Computed values

Q: What does DFT-HSE06 give for CrOF [Cmcm]?
A: The maximum absolute site-projected moment within Cr spheres is 2.46 μB.